Calculated properties

RhTiS3 (space group P21/m) by r2SCAN+rVV10 => magnetization M 0.00 Bohr magnetons per atom
Ni2Sb2Te5 (space group P3m1) by r2SCAN+rVV10 => magnetization M 0.00 Bohr magnetons per atom
tetragonal MnZrGeN3 (space group P4/nmm, #129) by DFT (r2SCAN) => magnetization M 0.00 Bohr magnetons per atom
orthorhombic Fe8Rh3Pd (space group Immm, #71) by DFT (r2SCAN) => magnetization M 2.29 Bohr magnetons per atom